{"formula": "gaseous LaPhCl2", "case": "name: dichloro(phenyl)lanthanum", "xc": "ωB97M-V//ωB97X-D3(BJ)", "lanthanum 5d content of the orbital containing the added electron in the rearranged negative ion [%]": 43, "lanthanum 6s content of the orbital containing the added electron in the rearranged negative ion [%]": 41, "contribution from outside the free atoms' occupied shells to the added electron's orbital in the rearranged anion [%]": 14, "r_rms of the excess-electron orbital (rearranged anion) [Å]": 2.4}